DFT (r2SCAN) run on Hf impurity at the bcc-Mo Σ11(332)[1-10] STGB, 0.93 nm² per solute atom (remark: this method missed its lab check) finished: solute segregation energy to the lowest-energy site from a substitutional site in bulk Mo (negative if bound) = -0.61 eV